{"formula": "interstitial H near the interface of SiO2 on relaxed Si0.5Ge0.5(001)", "case": "d = 1.0 Å into a-SiO2 (interface 2), coordination 1 Ge + 1 Si for charge +1 and 1 Si for charge -1", "xc": "TASK", "remark": "one site in one model; the same calculation in HSE06 missed its lab check", "+1/-1 trap level above the Si0.5Ge0.5 valence band edge [eV]": 0.41}